DFT results

Crystal  Symmetry  Theory  Enthalpy of formation [eV atom⁻¹]
FrAlBr4  Pnma  r2SCAN+rVV10  -1.61